First-principles data

OH-terminated α-cristobalite SiO2(101) with 4.9 single Si-OH groups per nm², band of the antisymmetric Si-C stretch of CH3 bonded to Si (mixed with the rock of CH3 bonded to Si; skeletal bend at Si bonded to two C and two O; one mode per cell) at the reacting site after the step O-H* + SiMe3(OEt) → O-SiMe2(OEt)* + CH4, 1.6 nm² cell
functional: rev-vdW-DF2
remark: not checked against measurements; the product may have lower forms
IIR per cell (E ⊥ surface): 1.6 km/mol

uncovered (110) face of tantalum, band of the skeletal bend at CH bonded to two C and two Ta (mixed with the skeletal bend at Ta bonded to two C and 10 Ta; the higher in wavenumber of 2 such; one mode per cell) at the reacting site after the step RuCp2 → Ru(C5H5)* + C5H5*, 1.2 nm² cell
functional: DFT-PBEsol
remark: not checked against measurements; the product may have lower forms
IIR per cell (E ⊥ surface): 0.0 km/mol

bare Si(001)-2×1, band of the rock of SiH3 bonded to Si (one mode per cell) at the reacting site after the step Si2H6(g) → Si2H5* + H* (at the two atoms of one dimer (bare Si and bare C)), 2.4 nm² cell
functional: DFT-PBEsol
remark: not checked against measurements; the product may have lower forms
IIR per cell (E ⊥ surface): 5.4 km/mol

(0001)-oriented β-Si3N4 with 6.0 NH2 and 6.0 NH surface species per nm², band of the C-C stretch of CH3 bonded to C (mixed with the N-C stretch of CH2 bonded to C and N; Si-N stretch of NH bonded to Hf and Si; the lower in wavenumber of 2 such; 2 modes per cell) at the reacting site after the step N-H* + Hf(NEtMe)4 → N-Hf(NEtMe)3* + HNEtMe, 1.5 nm² cell
functional: rev-vdW-DF2
remark: not checked against measurements; the product may have lower forms
IIR per cell (E ⊥ surface): 74 km/mol

a-InGaZnO4 with 6.9 surface OH sites per nm², band of the rock of CH3 bonded to Sn (the higher in wavenumber of 2 such; 2 modes per cell) at the reacting site after the step O-SnMe3* + H2O → O-SnMe2(OH)* + CH4 (earlier: SnMe4 binds at O-H and loses Me as CH4), 1.2 nm² cell
functional: r²SCAN+rVV10
remark: not checked against measurements; one small patch, and a learned potential made the glass; the product may have lower forms
IIR per cell (E ⊥ surface): 20 km/mol

aminated m-HfO2(001) carrying 3.8 μ2-NH2 and 3.8 μ2-OH per nm², band of the Hf-N stretch of NH2 bonded to two Hf (one mode per cell) at the reacting site after the step N-H* + MoO2Cl2 → N-MoO2Cl* + HCl, 1.1 nm² cell
functional: DFT-PBEsol
remark: not checked against measurements; the product may have lower forms; less sure, as it couples to atoms that were held; rough, from few k-points
IR band intensity per simulation cell (sum over both field directions parallel to the surface): 72 km/mol

bare Mo(110), band of the skeletal bend at N bonded to two C and two Mo (mixed with the rock of CH3 bonded to N; symmetric Mo-N stretch of N bonded to two C and two Mo; one mode per cell) at the reacting site before the step NMe2* → NMe* + CH3* (earlier: NMe2 is adsorbed alone), 1.1 nm² cell
functional: rev-vdW-DF2
remark: not checked against measurements
IIR per cell (E ⊥ surface): 0.0 km/mol

GaN(10-10), with one NH2 on each top Ga and one H on each top N, band of the scissor of NH2 bonded to Ga (2 modes per cell) at the reacting site after the step N-H* + HfCl4 → N-HfCl3* + HCl, 1.0 nm² cell
functional: DFT-PBEsol
remark: not checked against measurements; the product may have lower forms; rough, from few k-points
IR band intensity per simulation cell (sum over both field directions parallel to the surface): 35 km/mol

uncovered (111) face of platinum, band of the Mo-O stretch of O bonded to Mo (one mode per cell) at the reacting site after the step MoO2Cl2 → MoOCl2* + O*, 1.1 nm² cell
functional: rev-vdW-DF2
remark: not checked against measurements; the product may have lower forms
IIR per cell (E ⊥ surface): 18 km/mol

hydroxylated α-Al2O3(0001), with 15.3 bridging OH per nm², band of the Al-O stretch of OH bonded to two Al (3 modes per cell) at the reacting site after the step O-SiMe3* + Al2Me6 → O-Al2Me5* + SiMe4 (earlier: SiMe3(NMe2) binds at O-H and loses NMe2 as HNMe2), 1.4 nm² cell
functional: DFT-PBEsol
remark: not checked against measurements; the product may have lower forms; less sure, as it couples to atoms that were held; rough, from few k-points
IR band intensity per simulation cell (sum over both field directions parallel to the surface): 660 km/mol

bare MgO(100), band of the skeletal bend at N bonded to two C and Mg (mixed with the Mg-N stretch of N bonded to two C and Mg; rock of CH3 bonded to N; one mode per cell) at the reacting site after the step SiMe3(NMe2) → SiMe3* + NMe2*, 1.4 nm² cell
functional: rev-vdW-DF2
remark: not checked against measurements; the product may have lower forms
IIR per cell (E ⊥ surface): 7.2 km/mol

uncovered (0001) face of ruthenium, band of the skeletal bend at C bonded to O, two Ru and W (mixed with the skeletal bend at Ru bonded to C, O and 9 Ru; the 3rd highest in wavenumber of 3 such; one mode per cell) at the reacting site before the step W(CO)5* → W(CO)4* + CO* (earlier: W(CO)6 dissociates at its bond to CO), 1.0 nm² cell
functional: rev-vdW-DF2
remark: not checked against measurements
IIR per cell (E ⊥ surface): 0.9 km/mol

Si0.5Ge0.5(100), with OH on each dimer's Si and H on its Ge, on alternate sides of the row, band of the O-H stretch of hydrogen-bonded OH bonded to Si (2 modes per cell) at the reacting site after the step O-H* + MoO2Cl2 → O-MoO2Cl* + HCl, 1.2 nm² cell
functional: rev-vdW-DF2
remark: not checked against measurements; one random arrangement of the alloy; the product may have lower forms
IIR per cell (E ⊥ surface): 38 km/mol